First-principles data

compound, symmetry, system, method, remark, result
Hf₂CrRh, P4/mmm, "neutral Hf-site vacancy (V_Hf), supercell size: 32 atoms, reference: pure elements", PBEsol, -, E_f 3.99 eV
VTe₂H, R3m, "Nb substitutional on vanadium (Nb_V), 1 out of 13", HSE06+D3(BJ), doubtful: it includes the strain energy of another functional's geometry, substitution energy -0.81 eV
MgSc2Se, R-3m, "(11-20) surface, 9.0 Å film", r2SCAN, -, density of states within about 0.2 eV of the Fermi energy 0.821 states/eV per atom
AlB2-type ScB₂, -, "Mo substitutional on Sc (Mo_Sc), 1 out of 18", HSE06, -, density of states within about 0.4 eV of the Fermi energy 0.202 states/eV per atom
Hf6ZnSn2, P-62m, -, r2SCAN+SOC, -, density of states within about 0.2 eV of the Fermi energy 0.704 states/eV per atom
Hf₃Ta₂S₅Se₅, P3m1, -, OFR2, -, density of states within about 0.4 eV of the Fermi energy 0.325 states/eV per atom
ZrAu2Al, Fm-3m, "(110) surface, 7.0 Å film", EAM (force field), -, surface energy σ 1.02 J m-2
Rh₄Zn₃Sb(100) slab, I4/mmm, 8.6 Å slab, HSE06, -, calculated band gap 0.00 eV